crystal  space group  theory  remark  result
Mg17RhAl11  Cm  r2SCAN  -  g(E_F) 0.33 per eV per atom
La2PtAl  Amm2  r2SCAN  -  total spin moment M_spin with spin–orbit coupling (SOC) 0.43 μB per formula unit
SrZnOTe  Pnma  r2SCAN  -  Pugh's ductility index (B/G) 2.17; longitudinal sound velocity v_L 4.02 km/s; transverse speed of sound 2.15 km/s; mean sound velocity v_m 2.40 km/s; Debye temperature T_D 248 K; κ_ph,min 0.56 W/mK
MgCu5Al2  I41/amd  r2SCAN  -  L* (CIELAB colour) 77; colour parameter a* -7; b* value -5; CIELAB chroma 8
spinel CdSc2Se4  -  r²SCAN+rVV10  -  formation energy per atom -1.6 eV per atom
CaLa3Zn2  P4/mmm  r2SCAN  metallic, and in good metals electrons carry most of the heat  Pugh's ductility index (B/G) 1.58; longitudinal sound velocity v_L 3.29 km/s; transverse speed of sound 1.93 km/s; mean sound velocity v_m 2.14 km/s; Debye temperature T_D 202 K; κ_ph,min 0.40 W/mK
La6MgRu2  C2/m  r2SCAN  -  imaginary dielectric function ε_2 (interband only) at 0.5 eV 81; imaginary dielectric function ε_2 (interband only) at 0.75 eV 66; imaginary dielectric function ε_2 (interband only) at 1 eV 40; imaginary dielectric function ε_2 (interband only) at 1.25 eV 33; imaginary dielectric function ε_2 (interband only) at 1.5 eV 26; imaginary dielectric function ε_2 (interband only) at 2 eV 23
Sc2Au3Zn  P-3m1  r2SCAN  -  average volume per atom 18 Å^3/atom